Simulation summary

Within DFT-HSE06, a B dopant on a Be site in wurtzite BeO (P63mc) (net spin moment: 1 μB for charge -2, 0 μB for charge -3, metastable defect configuration for charge -3) (remark: it has rearranged away from the named sites; one charge is never the lowest (negative U)) is found to have a (2-/3-) charge transition level above the VBM of 8.29 eV and a (2-/3-) charge transition level below the CBM of 1.28 eV.